First-principles data

We ran DFT-PBEsol on SrCF (C2/m, no. 12) and found that its formation enthalpy is -1.93 eV per atom.